Relaxed structures from a DFT study of the reaction WO2Cl2* + H* → WO2Cl* + HCl* on Si-terminated tetragonal WSi2(112) precovered with 7.2 H per nm²

They can include metastable forms and reference structures, such as a clean host or a free molecule. Learned potentials proposed many of the starting structures, and made any amorphous part.

A slab (H9Si60W24), relaxed in rev-vdW-DF2 with the first 48 atoms held:
93
Lattice="12.8777 0 0 -3.2607 9.6582 0 0 0 25" pbc="T T F"
Si 3.079 3.092 6
Si 9.518 3.092 6
Si -0.154 6.311 6
Si 6.285 6.311 6
Si 3.051 9.531 6
Si 9.49 9.531 6
Si 5.51 2.3 6.67
Si 11.949 2.3 6.67
Si 2.276 5.519 6.67
Si 8.715 5.519 6.67
Si -0.957 8.739 6.67
Si 5.482 8.739 6.67
W 1.479 1.485 7.322
W 7.918 1.485 7.322
W 4.685 4.705 7.322
W 11.124 4.705 7.322
W 1.451 7.924 7.322
W 7.89 7.924 7.322
Si 3.887 0.671 7.973
Si 10.326 0.671 7.973
Si 0.654 3.89 7.973
Si 7.093 3.89 7.973
Si 3.86 7.109 7.973
Si 10.299 7.109 7.973
Si 3.085 3.098 8.643
Si 9.524 3.098 8.643
Si -0.148 6.317 8.643
Si 6.29 6.317 8.643
Si 3.057 9.537 8.643
Si 9.496 9.537 8.643
W 5.493 2.283 9.294
W 11.932 2.283 9.294
W 2.26 5.503 9.294
W 8.699 5.503 9.294
W -0.973 8.722 9.294
W 5.465 8.722 9.294
Si 1.462 1.468 9.946
Si 7.901 1.468 9.946
Si 4.668 4.688 9.946
Si 11.107 4.688 9.946
Si 1.435 7.907 9.946
Si 7.874 7.907 9.946
Si 3.893 0.676 10.616
Si 10.332 0.676 10.616
Si 0.66 3.896 10.616
Si 7.099 3.896 10.616
Si 3.866 7.115 10.616
Si 10.304 7.115 10.616
W 3.08 3.084 11.307
W 9.511 3.076 11.299
W -0.152 6.298 11.301
W 6.281 6.305 11.3
W 3.042 9.526 11.306
W 9.48 9.535 11.289
Si -0.985 8.752 11.835
Si 5.503 2.3 11.89
Si 11.935 2.291 11.891
Si 2.27 5.51 11.892
Si 8.698 5.516 11.883
Si 5.469 8.732 11.892
Si 11.122 4.66 12.731
Si 1.474 1.468 12.773
Si 7.919 1.459 12.76
Si 4.694 4.68 12.767
Si 1.469 7.879 12.759
Si 7.883 7.899 12.76
W 10.336 0.685 13.231
W 0.668 3.905 13.235
W 7.122 3.909 13.245
W 3.878 7.122 13.231
W 10.317 7.137 13.169
W 3.905 0.699 13.263
Si 3.102 3.042 13.899
Si 9.546 3.018 13.902
Si -0.141 6.202 13.914
Si 6.304 6.258 13.89
Si 3.076 9.47 13.888
Si 9.498 9.485 13.882
Si -0.68 8.494 14.251
Si 9.077 5.359 14.375
Si -0.676 2.118 14.511
Si 5.804 2.106 14.521
Si 2.56 5.328 14.514
Si 5.753 8.541 14.513
H 3.952 0.435 15.007
H 10.245 0.398 14.958
H 0.601 3.58 14.957
H 7.01 3.63 14.974
H 3.784 6.85 14.96
H 5.668 2.113 16.015
H 12.061 2.114 16.004
H 2.402 5.344 16.005
H 5.608 8.555 16.006
